Task: estimate the r2SCAN result for tetragonal Hg4Pd3Ni (P4/mmm, tetragonal).
Answer: bulk modulus 132 GPa

Task: estimate the the study of a defect in HSE06 (with r2SCAN's lattice and size correction) result for interstitial H in Sc3O4F (Cmc21).
Answer: defect's donor level by HSE06, below the conduction-band bottom 2.17 eV, defect's acceptor level by HSE06, above the valence-band top 4.37 eV, defect's deepest level by HSE06, from the nearer band edge 2.17 eV and formation energy of interstitial H⁺ at the valence-band top, from H2 gas, by HSE06 -2.69 eV

Task: estimate the HSE06 result for VP2O7 (P-1).
Answer: computed least direct gap 2.67 eV

Q: What does r2SCAN give for the (0 1 0) surface of monoclinic HfPb2O6 (P2/c, monoclinic)?
A: The surface energy is 1.04 J/m².

Q: What does vdW-DF-cx give for orthorhombic Co2ThSi (Cmcm, orthorhombic)?
A: The formation energy is -0.64 eV per atom.

Q: What does HSE06 give for monoclinic SrBePO5H (P21/c, monoclinic)?
A: The computed band gap is 7.45 eV.

Q: What does r2SCAN+U+rVV10 give for ferripyrophyllite (FeSi2O6H) (P-1, triclinic) (remark: the magnetic order is undecided)?
A: The net magnetic moment is 0.50 μB per atom.

Task: estimate the r2SCAN+rVV10 result for tetragonal AlAgI4 (P-42c, tetragonal).
Answer: formation energy -0.61 eV per atom

Q: What does r2SCAN give for MgV2Si4O10F2 (C2/m)?
A: The net magnetic moment is 0.00 μB per atom.

Task: estimate the r2SCAN result for tetragonal Ti8C3N4 (I4/mmm, tetragonal).
Answer: bulk modulus 254 GPa

Task: estimate the r2SCAN result for the (2 0 1) surface of orthorhombic PtCa2O4 (Pbam, orthorhombic).
Answer: surface energy 1.11 J/m²

Task: estimate the an optimally tuned hybrid (PBE-based) result for spinel Al2HgS4.
Answer: tuned share of exact exchange at short range 29.9 % and spread of the Wannier function that it's tuned on 2.05 Å²

Task: estimate the r2SCAN result for orthorhombic TiGe (Pnma, orthorhombic).
Answer: computed band gap 0.00 eV

Task: estimate the r2SCAN result for cubic GaPtGe (F-43m, cubic).
Answer: formation energy -0.49 eV per atom

Task: estimate the r2SCAN result for Zn3N2 (P-3m1) (face: (0 1 1)).
Answer: mean surface energy of the equilibrium shape 0.56 J/m², share of the equilibrium shape on its main form of face 56 %, flatness of the equilibrium shape 2.43, elongation of the equilibrium shape 1, sphericity of the equilibrium shape 0.76 and formation energy of a 5 nm particle 0.085 eV per atom

Q: What does r2SCAN+U give for orthorhombic VCu3O4 (Pnnm, orthorhombic)?
A: The net magnetic moment is 0.00 μB per atom.

Q: What does r2SCAN+rVV10 give for the (0001) surface of hexagonal Ru2Ba5O9I2 (P63mc, hexagonal)?
A: The surface energy is 0.11 J/m².

Task: estimate the r2SCAN result for the (01-12) surface of trigonal ReNb2 (P-3m1, trigonal).
Answer: work function 4.03 eV

Task: estimate the r2SCAN result for the (01-12) surface of AuHf2(PO4)3 (R-3c).
Answer: surface energy 0.66 J/m²

Task: estimate the r2SCAN result for monoclinic GaBe2GeSiN5 (P21, monoclinic).
Answer: electronic permittivity by r2SCAN 4.73

Q: What does RPBE give for the (111) surface of LiCa2Si3 (Fmmm)?
A: The adsorption energy of H by RPBE is -0.69 eV, the adsorption energy of NH2 by RPBE is -1.14 eV and the adsorption energy of H less that of NH2 by RPBE is 0.45 eV.

Q: What does r2SCAN give for monoclinic ordered Zr0.5Ti2.5N2 (C2/m, monoclinic)?
A: The shear modulus is 121 GPa and the Young's modulus is 305 GPa.

Task: estimate the a calculation of effective masses (r2SCAN on HSE06's structure, without spin-orbit coupling) result for SiC (Cmc21).
Answer: holes' distance to the next band at their edge 0.01 eV

Task: estimate the r2SCAN result for Rb2CdO2 (C2/c).
Answer: formation energy -1.24 eV per atom

Q: What does r2SCAN give for the (0 1 0) surface of orthorhombic Hg2Cu3Pt4 (Cmmm, orthorhombic)?
A: The work function is 4.42 eV.

Q: What does r2SCAN give for the (111) surface of Sr2CaMg4Be2N6 (Cm) (remark: may be polar)?
A: The surface energy is 1.16 J/m².

Task: estimate the r2SCAN result for trigonal Nb3NaN4 (P-3m1, trigonal).
Answer: volume 11.2 Å³ per atom

Q: What does r2SCAN+rVV10 give for orthorhombic MgCu2SiSe3S (Pmn21, orthorhombic)?
A: The shear modulus is 26 GPa and the Young's modulus is 70 GPa.

Task: estimate the r2SCAN result for monoclinic ReUB4 (P2/m, monoclinic).
Answer: mean surface energy of the equilibrium shape 2.28 J/m², flatness of the equilibrium shape 1.01, elongation of the equilibrium shape 1.04, sphericity of the equilibrium shape 0.93 and formation energy of a 5 nm particle -0.263 eV per atom

Q: What does the study of a defect (r2SCAN+rVV10, against HSE06's band edges) give for B incorporated on the C sublattice (B_C) in T2-Al2MgC2 (P-3m1, trigonal)?
A: The defect's formation energy in mid-gap, under the growth that favours it is 1.15 eV.

Q: What does r2SCAN+rVV10 give for tetragonal ordered In0.75Al0.25Se (I-42m, tetragonal)?
A: The density is 5.39 g/cm³, the energy above competing phases is 78 meV/atom and the cohesive energy is 3.47 eV/atom.

Task: estimate the r2SCAN result for PbLaRhTiO6 (Pc).
Answer: volume 12.2 Å³ per atom